Computed values

HISS + one-dimensional multiphonon theory with HSE06 coupling predicts that As on N's site next to As on N's site in wurtzite GaN in P63mc (net spin 0 μB at charge +2 and 1 μB at charge +1) (remark: other routes probably dominate; such values missed their lab check badly, and real capture can be far faster) has an electron-capture cross section of the +2 charge state at room temperature, direct multiphonon process of 1.4e-23 cm². r2SCAN + one-dimensional multiphonon theory with HSE06 coupling predicts that B substituting for Si adjacent to C substituting for N in beta-Si₃N₄ (3-fold Si-coordinated N site, mean distance 1.73 Å, total magnetic moment 0 μB for q = 0 and 1 μB for q = -1) (remark: other routes probably dominate; near or past the s-wave limit, so it only shows fast capture; such values missed their lab check badly, and real capture can be far faster) has a hole capture cross-section σp at room temperature via direct multiphonon emission, defect charge q = -1 before capture of 1.2e-13 cm². HSE06 + one-dimensional multiphonon theory gives Ru substituting for Ti in rutile (TiO₂) (N↑ − N↓ equivalent to 1 μB at q = -1 and 0 μB at q = -2) (remark: depends on the cell's size; other routes probably dominate; such values missed their lab check badly, and real capture can be far faster) an electron-capture cross section of the -1 charge state at room temperature, direct multiphonon process of 1.7e-18 cm², an electron-capture cross section of the -1 charge state at 150 K, direct multiphonon process of 2.2e-18 cm², an electron-capture cross section of the -1 charge state at 450 K, direct multiphonon process of 1.5e-18 cm², an electron trapping coefficient at room temperature via direct multiphonon emission, trap charge state -1 prior to capture of 2.2e-11 cm³/s and a local Arrhenius activation energy of the electron-capture cross-section σn at about 300 K, trap charge -1 before capture of -0.01 eV. r2SCAN + one-dimensional multiphonon theory with HSE06 coupling gives antisite B on the N sublattice in c-BN (N↑ − N↓ equivalent to 1 μB at q = +1 and 2 μB at q = 0) (remark: the spin is unsure; from an extrapolated curve; other routes probably dominate; such values missed their lab check badly, and real capture can be far faster) an electron-capture cross section of the +1 charge state at room temperature, direct multiphonon process of 1.6e-23 cm².